Calculated properties

When aluminum arsenide (F-43m) (stretched along [110], otherwise unconstrained) is calculated with r²SCAN, the lowest normal-mode frequency of a small supercell at tensile strain ε = 22.5% (centre-of-mass translations omitted, negative for an unstable mode) is 1.93 THz.
We ran r²SCAN on ruthenium (P6_3/mmc) (relaxed [0001] tensile loading at a fixed hydrostatic pressure of −2 GPa, stress and strain measured from equilibrium at that pressure) and found that its lowest normal-mode frequency of a small supercell at tensile strain ε = 5% (centre-of-mass translations omitted, negative for an unstable mode) is 2.68 THz.
We ran r²SCAN on platinum dialuminide (Fm-3m) (fluorite structure, uniaxial tension along [100], all other stress components relaxed) and found that its lowest normal-mode frequency of a small supercell at tensile strain ε = 7.5% (centre-of-mass translations omitted, negative for an unstable mode) is 1.49 THz.
We ran r²SCAN on aluminum nitride (P6_3mc) (B4 structure, fully relaxed (pure) shear in the (10-10)[0001] system) (remark: past the first instability in r2SCAN) and found that its minimum phonon frequency over q-points commensurate with a small supercell at a shear strain of 28% (excluding acoustic modes at Γ, imaginary given as negative) is 2.57 THz.
When silicon (Fd-3m) ((111)[11-2] shear at a constant hydrostatic pressure of 4 GPa, other stress components relaxed, stress and strain relative to the hydrostatic state) is calculated with r²SCAN, the minimum phonon frequency over q-points commensurate with a small supercell at a shear strain of 24.5% (excluding acoustic modes at Γ, imaginary given as negative) is 3.53 THz.
We ran r²SCAN on GaN (P63mc) (wurtzite structure, in shear on (11-22) along [-1-123], other stresses relaxed) and found that its minimum phonon frequency over q-points commensurate with a small supercell at a shear strain of 24.5% (excluding acoustic modes at Γ, imaginary given as negative) is 2.15 THz.
When platinum (Fm-3m) (pure shear stress on the (111) plane in the [11-2] direction) is calculated with r²SCAN (remark: a lower, probably false magnetic state was set aside; run without spin, though a magnetic state lies lower at the highest stress), the minimum phonon frequency over q-points commensurate with a small supercell at a shear strain of 4.4% (excluding acoustic modes at Γ, imaginary given as negative) is 1.99 THz.
When titanium nitride (Fm-3m) (relaxed [100] tensile loading at a fixed hydrostatic pressure of −2 GPa, stress and strain measured from equilibrium at that pressure) is calculated with r²SCAN (remark: past the first instability in r2SCAN), the lowest normal-mode frequency of a small supercell at tensile strain ε = 10% (centre-of-mass translations omitted, negative for an unstable mode) is -2.90 THz and the lowest normal-mode frequency of a small supercell at tensile strain ε = 12.5% (centre-of-mass translations omitted, negative for an unstable mode) is -6.30 THz.
We ran r²SCAN on aluminum (Fm-3m) (relaxed [111] tensile loading at a fixed hydrostatic pressure of −2 GPa, stress and strain measured from equilibrium at that pressure) (remark: past the first instability in r2SCAN) and found that its lowest normal-mode frequency of a small supercell at tensile strain ε = 17.5% (centre-of-mass translations omitted, negative for an unstable mode) is -1.53 THz.
We ran r²SCAN on MgO (Fm-3m) (in tension along [110], other stresses relaxed) (remark: past the first instability in r2SCAN) and found that its lowest normal-mode frequency of a small supercell at tensile strain ε = 17.5% (centre-of-mass translations omitted, negative for an unstable mode) is -3.98 THz, its lowest normal-mode frequency of a small supercell at tensile strain ε = 20% (centre-of-mass translations omitted, negative for an unstable mode) is -5.68 THz and its lowest normal-mode frequency of a small supercell at tensile strain ε = 22.5% (centre-of-mass translations omitted, negative for an unstable mode) is -6.81 THz.
We ran r²SCAN on tantalum nitride (P-6m2) (structure type WC, [0001] tensile test with a constant 2 GPa equal triaxial tensile prestress, otherwise relaxed, stress and strain zeroed after prestressing) and found that its lowest normal-mode frequency of a small supercell at tensile strain ε = 10% (centre-of-mass translations omitted, negative for an unstable mode) is 2.60 THz and its lowest normal-mode frequency of a small supercell at tensile strain ε = 15% (centre-of-mass translations omitted, negative for an unstable mode) is -0.52 THz.
We ran r²SCAN on copper (Fm-3m) (pure shear stress on the (110) plane in the [1-10] direction) and found that its minimum phonon frequency over q-points commensurate with a small supercell at a shear strain of 12.2% (excluding acoustic modes at Γ, imaginary given as negative) is 2.38 THz.